| compound | space group | case | theory | calculated HOMO-LUMO energy gap ΔE_HL [eV] |
|---|---|---|---|---|
| NaLa2FeO6 | R-3 | Co substituting for Fe, 1 in 4 | optB86b-vdW+U | 0.840 |